| compound | space group | method | resistivity ρ at 300 K [micro-ohm cm] |
|---|---|---|---|
| Li$_{3}$PtH$_{3}$ | P4/mmm | r2SCAN | 9 |
| HfSiAs | P4/nmm | PBEsol | 17 |
| tetragonal TaNi$_{3}$ | - | PBEsol | 10 |
| CsMg4SnSb2 | P4/mmm | PBEsol | 88 |
| zirconium diarsenide (ZrAs$_{2}$) | P4/nmm | PBEsol | 21 |
| MgPt5Se | P4/mmm | r2SCAN | 25 |
| Ni5InP | P4/mmm | PBEsol | 11 |
| Co$_{2}$NiSi$_{6}$ | P$\bar{3}$m1 | r2SCAN | 8 |
| Ti2NH | P21/m | PBEsol | 18 |
| rhodium ditelluride (RhTe$_{2}$) | C2/m | r2SCAN | 27 |
| Pd$_{3}$In | P6$_{3}$/mmc | r2SCAN | 12 |
| L12 HfPt$_{3}$ | Pm$\bar{3}$m | r2SCAN | 7 |